First-principles data

r2SCAN predicts that distrontium cerate (Sr₂CeO₄) [Pnma] has an E_form of -3.22 eV atom⁻¹.
r2SCAN gives Fe₂Al₂SiTe₂ [C2/m] an E_form of -0.28 eV atom⁻¹.